* an isolated pair of neutral Mn and Ir atoms, lowest electronic state found, relative to the separate atoms: scalar-relativistic ωB97M-V (remark: not checked against measurements) interaction energy (0.3 Å apart) 10567.3 eV, interaction energy (0.35 Å apart) 7013.1 eV, interaction energy (0.4 Å apart) 4753.5 eV, interaction energy (0.45 Å apart) 3322.3 eV, interaction energy (0.5 Å apart) 2388.4 eV, interaction energy (0.6 Å apart) 1297.1 eV